Simulation summary

SiC (P63mc), B on Si's site at the C core of the basal 90° Shockley partial, 4H polytype, Burgers vector 1/3⟨1-100⟩, line along ⟨11-20⟩, glide plane (0001), core structure: glide set, with the single-period reconstruction, one defect per 12.3 Å of line; HSE06 on r²SCAN geometries (remark: the same calculation in r2SCAN missed its lab check in Si); segregation energy to the dislocation with E<sub>F</sub> at VBM + 0.51 eV, sign chosen so that positive means attraction: 1.67 eV; segregation energy to the dislocation with E<sub>F</sub> at VBM + 2.61 eV, sign chosen so that positive means attraction: 0.52 eV
cubic Si (Fd-3m), interstitial helium atom at the Frank partial dislocation bounding an extrinsic stacking fault, Burgers vector 1/3⟨111⟩, line along ⟨110⟩, fault plane (111), core structure: 5/7 ring, with every atom fourfold, one defect per 15.4 Å of line; r2SCAN (remark: this method missed its lab check); segregation energy to the dislocation with E<sub>F</sub> at VBM + 0.16 eV, sign chosen so that positive means attraction: 0.39 eV; segregation energy to the dislocation with E<sub>F</sub> at VBM + 0.42 eV, sign chosen so that positive means attraction: 0.39 eV